First-principles data

NaGaS2 in No. 122 by PBE -> average electron effective mass 0.29 m_0